Calculated properties

Crystal & Symmetry & Theory & Remark & ε∞ (isotropic average) & Static refractive index n(0) averaged over directions \\
\hline
CdInNaS₄Zn & Cm & GGA-PBEsol & doubtful & 5.643 & 2.376 \\